With PBE0-D3(BJ)//ωB97X-D3(BJ), we obtain for gaseous FeCp (name: (cyclopentadienyl)iron) (remark: not checked against measurements) an anion vertical detachment energy of 0.66 eV. Calculations on gaseous Si(vinyl)F3 (name: trifluoro(vinyl)silane) with ωB97M-V//ωB97X-D3(BJ) (remark: not checked against measurements; the ion is at best metastable) yield an anion vertical detachment energy of 0.34 eV. Calculations on gaseous ZrEtCl (name: chloro(ethyl)zirconium) with ωB97M-V//ωB97X-D3(BJ) (remark: not checked against measurements) yield an anion vertical detachment energy of 1.01 eV. Calculations on gaseous Fe(CO)4(SMe2) (name: tetracarbonyl(dimethyl sulfide)iron) with r²SCAN-D4//ωB97X-D3(BJ) (remark: not checked against measurements) yield an anion vertical detachment energy (the anion is in loosely held pieces) of 3.29 eV. Calculations on gaseous Ir(C5Me5) (name: (pentamethylcyclopentadienyl)iridium) with B2GP-PLYP-D3(BJ)//ωB97X-D3(BJ) (remark: not checked against measurements) yield an anion vertical detachment energy of 0.96 eV. Calculations on gaseous FeCl (name: iron monochloride) with PBE0-D3(BJ)//ωB97X-D3(BJ) (remark: not checked against measurements) yield an anion vertical detachment energy of 1.57 eV. Calculations on gaseous TiOBr (name: bromooxotitanium) with r²SCAN-D4//ωB97X-D3(BJ) (remark: not checked against measurements; an electronic state is unsure) yield an anion vertical detachment energy of 1.71 eV. Calculations on gaseous OsS2 (name: osmium disulfide) with r²SCAN-D4//ωB97X-D3(BJ) (remark: not checked against measurements; not a one-electron transition, so may not be a spectrum's first strong band) yield an anion vertical detachment energy of 2.99 eV.